Calculated properties

Calculations on NiC2N2SeS (space group Cm, No. 8) (uud state) with DFT-LDA (remark: doubtful) yield an energy relative to the parallel start of 15.55 meV per Ni atom.
With HSE06 hybrid DFT, we obtain for KNiGaF6 (potassium nickel gallium fluoride) (space group P312, No. 149) (spiral order, spins rotating in 120° steps) (remark: doubtful: the k-mesh, or the interpolation on it, may be too coarse) an energy relative to the parallel start of -0.359 meV per Ni atom.
Calculations on BaNiO2 (barium nickel oxide) (space group P3_121, No. 152) (uud state) with r2SCANh (remark: doubtful) yield an energy relative to the parallel start of 16.45 meV per Ni atom.